DFT results

O interstitial in amorphous InGaZnO<sub>4</sub>, at a site where it rests at charge 0 as a peroxide ion, with O bonded to Ga at 1.94 Å, Ga at 2.32 Å, and O bonded to Ga at 1.89 Å, Zn at 2.27 Å, Zn at 2.36 Å by DD-PBE0 (remark: a learned potential made the glass; not checked against measurements, and a related check on crystals missed; a single hole may be bound too weakly; one site in one model) => acceptor level (−1/0) below E<sub>c</sub> 0.93 eV, double acceptor level (−2/−1) below E<sub>c</sub> 2.11 eV, acceptor level (−1/0) above E<sub>v</sub> 2.60 eV, double acceptor level (−2/−1) above E<sub>v</sub> 1.42 eV